Simulation summary

Q: What does DFT-r2SCAN give for Nb1 Ru5 Ti4 (P4/mmm, tetragonal)?
A: The interband ε2 (3 eV) is 29 and the interband ε2 (5 eV) is 16.

Q: What does DFT-r2SCAN give for Rh3Te2 (Ibam)?
A: The interband ε2 (3 eV) is 16 and the interband ε2 (5 eV) is 6.6.

Task: estimate the DFT-r2SCAN result for C6 Cr1 K3 N6 (P2₁/c, monoclinic).
Answer: formation energy -0.23 eV/atom

Task: estimate the DFT-r2SCAN result for Ca2 Ge4 Nb1 Pt3 (P4̄m2, tetragonal).
Answer: formation energy -0.76 eV/atom

Q: What does DFT-r2SCAN give for Bi1 Li3 Mg2 O6 (C2/m, monoclinic)?
A: The computed band gap is 2.78 eV.

Task: estimate the DFT-r2SCAN result for In(NO3)3 (Cc).
Answer: elastic constant (C11) 19.1 GPa, elastic constant (C12) 2.1 GPa, elastic constant (C13) 11.0 GPa, elastic constant (C22) 24.5 GPa, elastic constant (C23) 9.5 GPa and elastic constant (C33) 28.6 GPa

Task: estimate the r²SCAN shifted to the HSE06 gap result for Ce2 Co1 Ra1 S5 (I4/mcm, tetragonal).
Answer: computed onset above band gap 0.00 eV, onset of direct absorption at 10 per μm 2.44 eV, direct absorption at 589 nm 0.00 per μm and efficiency of an ideal solar cell 0.5 μm thick by direct absorption 14.5 %

Task: estimate the r²SCAN+rVV10 result for Ag1 Te5 (Cm, monoclinic).
Answer: field gradient Vzz (Ag) 13.9 ×10²¹ V/m² and field gradient's asymmetry (Ag) 0.79